Simulation summary

1. Mg₃₀NiO₃₂Y (space group P4/mmm): r2SCAN+U shear modulus G 117 GPa, tensile modulus 284 GPa
2. CdSTe₄Zn₄ (space group I4̄): r2SCAN+rVV10 shear modulus G 24 GPa, tensile modulus 62 GPa
3. InN₃Sc₄ (space group P6₃/mmc): r2SCAN meta-GGA shear modulus G 105 GPa, tensile modulus 253 GPa
4. Hg₄Se₃Te (space group R3m): r2SCAN+rVV10 shear modulus G 12 GPa, tensile modulus 34 GPa
5. InNaSn₂ (space group P2₁2₁2₁): r2SCAN+rVV10 shear modulus G 21 GPa, tensile modulus 52 GPa
6. Ca₅Cr₂N₇ (space group P1̄): r2SCAN meta-GGA shear modulus G 50 GPa, tensile modulus 126 GPa
7. V2GaC (space group P63/mmc): r2SCAN meta-GGA shear modulus G 132 GPa, tensile modulus 321 GPa
8. O₅Sc₂Ti (space group Amm2): r2SCAN meta-GGA shear modulus G 71 GPa, tensile modulus 188 GPa